First-principles data

- NaAuSe [P63/mmc], (11-20) surface, 6.6 Å film: r²SCAN+D3(BJ) calculated band gap 1.52 eV